formula  system  functional  remark  ¹⁷O C_Q [MHz]  quadrupolar asymmetry
amorphous form of InGaZnO4  O atom (neighbours Ga at 1.81 Å (which has 4 O), Zn at 1.97 Å (5 O), In at 2.10 Å (4 O); 3.81 Å from the defect) at interstitial H (charge -1; as H on metal; nearest metals Ga at 1.8 Å, In at 2.0 Å, Zn at 2.3 Å, Ga at 2.9 Å and In at 3.2 Å)  r2SCAN meta-GGA  such values missed their lab check; a learned potential made the glass; usually not the lowest form at this charge; includes a lasting rearrangement of the glass  5.20  0.47
a-In–Ga–Zn–O with cation ratio In:Ga:Zn = 1:1:4  O atom (bonded to 1 In, 1 Ga and 1 Zn; 2.84 Å from the defect) at interstitial H (charge -1; as H on metal; nearest metals Ga at 1.5 Å, In at 2.3 Å, Zn at 2.5 Å, Zn at 2.5 Å and Zn at 3.1 Å)  r2SCAN meta-GGA  such values missed their lab check; a learned potential made the glass; usually not the lowest form at this charge; includes a lasting rearrangement of the glass  3.22  0.78